Crystal	Space group	Case	Theory	Remark	Result
NiAl4	I4/mmm	(110) surface, 5.9 Å film	optB86b-vdW	doubtful	near-Fermi-level density of states (DOS, window half-width ≈ 0.2 eV) 0.461 states/eV per atom
Ba5CaMg4 intermetallic	P4/mmm, tetragonal	(1 0 1) slab, 4.2 Å film	r²SCAN	-	electron work function 2.62 eV
hafnium titanium silicide HfTi2Si2	P4/mbm, tetragonal	-	HSE12s	-	calculated band gap E_g 0.00 eV
La3RhO7	Cmcm	-	HSE	-	formation enthalpy -2.63 eV/atom
Ba3YHf2O9	P-3m1	neutral Hf vacancy, 30-atom cell	HISS+SOC	-	near-Fermi-level density of states (DOS, window half-width ≈ 0.4 eV) 0.507 states/eV per atom
aluminum gallium selenide Al5GaSe6	Cm, monoclinic	-	PET-OMat-S+D3(BJ) (machine-learned potential)	-	volume per atom 24.6 A^3/atom
GeN6SiSr6	R3, rhombohedral	-	GGA-PBEsol	doubtful: the gap is so narrow that the bands may be inverted	direction-averaged hole mass m_h (harmonic mean) 0.824 m₀
MgMnSi	P4/nmm	(100) surface, 7.6 Å film	HSE	-	calculated band gap E_g 0.00 eV
AsO6SbSr(11-20)	P312, trigonal	5.1 Å film	HSE	-	surface formation energy 0.83 J/m²
AuCuIn	I4mm	(110) surface, 9.6 Å film	BLYP	doubtful	near-Fermi-level density of states (DOS, window half-width ≈ 0.2 eV) 0.323 states/eV per atom
F8Ge2Zr	C2/m, monoclinic	freestanding sheet, 2 layers	vdW-DF2	-	ionization potential 7.73 eV
tantalum osmium antimonide TaOsSb	F-43m, cubic	(1 1 0) slab, 13.1 Å film	HSEsol	-	calculated E_g (direct) 0.575 eV
MoReS8VW	Cm, monoclinic	-	r2SCAN+D3(BJ)	-	mean bond length at the W site for 6-fold coordination 2.395 Å; mean bond length at the Mo site for 6-fold coordination 2.398 Å
B19 MoRh(1 0 0)	-	13.1 Å film	r²SCAN	-	near-Fermi-level density of states (DOS, window half-width ≈ 0.2 eV) 0.776 states/eV per atom
yttrium lutetium oxide YLuO3	R3c, rhombohedral	-	GGA-PBEsol	-	B_0 153 GPa
lanthanum nickel ruthenium germanide LaNiRuGe2	I-4m2, tetragonal	(1 0 0) slab, 12.2 Å film	SOGGA	-	electron work function 3.71 eV
silicon dioxide	P1, triclinic	Be_Si (site 2 of 4), 1 in 8	TASK	-	absorption edge at α = 10 μm⁻¹ 10.71 eV; spectral reflectance at 589 nm 2.623 %; refractive index n (λ = 589 nm) 1.194; Im(ñ) at 589 nm 0.301; refractive index n (λ = 193 nm) 1.354; Im(ñ) at 193 nm 0.013
Sc4C3	I-43d	F substituting for C, 1 in 12	HSE	-	calculated E_gap (HOMO-LUMO) 0.000 eV
strontium titanium oxide Sr2Ti2O5	P4/mmm, tetragonal	neutral C_i, 36-atom cell	BEEF-vdW	-	near-Fermi-level density of states (DOS, window half-width ≈ 0.4 eV) 0.293 states/eV per atom
ThSb	-	(110) film, about 11 Å thick, with La for the outermost Th	r²SCAN	-	electron work function 3.60 eV
wurtzite manganese(II) telluride(11-20)	P6_3mc, hexagonal	4.4 Å film	optB86b-vdW	not the ground state	electron affinity (EA) 4.58 eV
BaAg2VSe3S	P1	-	GGA-PBEsol	-	calculated band gap E_g 0.00 eV
hafnium chromium aluminum carbide HfCrAlC	P-6m2, hexagonal	Zn_Al (next to 6 Al and 6 Cr), 1 in 8	GGA-PBEsol	-	near-Fermi-level density of states (DOS, window half-width ≈ 0.4 eV) 0.673 states/eV per atom; spin polarization near the Fermi level 16.06 %; total magnetization of the cell 8.461 μ_B; maximum site-projected spin moment 1.026 μ_B
yttrium aluminum carbide Y5Al3C4	P4/mbm, tetragonal	-	BEEF-vdW	-	near-Fermi-level density of states (DOS, window half-width ≈ 0.4 eV) 0.332 states/eV per atom
Fr3IrF6	Fm-3m	-	r2SCAN+D3(BJ)	-	volume per atom 22.6 A^3/atom
As4GeHg2Sn	I-4, tetragonal	-	GGA-PBEsol	-	volume per atom 26.7 A^3/atom
trilithium vanadate	P2/c, monoclinic	-	HSE	-	electron effective mass 3.02 m₀
nevskite (bismuth monoselenide)	P-3m1, trigonal	Cd_Bi (site 2 of 3), 1 in 18	r2SCANh	doubtful: the step to a band edge, which was taken from another method's bands, may not hold here	calculated E_gap (HOMO-LUMO) 0.000 eV
V2RhPd2 intermetallic	I4/mmm, tetragonal	(1 0 1) slab, 8.0 Å film	r²SCAN	doubtful	magnetization M 0.34 μB/atom
barium lanthanum antimonide BaLa5Sb6	C2/m, monoclinic	Hf_La (site 3 of 3), 1 in 15	SevenNet-0 (machine-learned potential)	-	substitutional energy 1.85 eV
GeLa8Se7	I4/mmm, tetragonal	neutral v_La (site 3 of 3), 32-atom cell	SG4	-	near-Fermi-level density of states (DOS, window half-width ≈ 0.4 eV) 0.492 states/eV per atom
Lu4O2S2Te3	C2, monoclinic	-	GGA-PBEsol	doubtful: the k-mesh, or the interpolation on it, may be too coarse	absorption edge at α = 10 μm⁻¹ 1.074 eV; spectral reflectance at 589 nm 23.25 %; refractive index n (λ = 589 nm) 2.606; Im(ñ) at 589 nm 0.761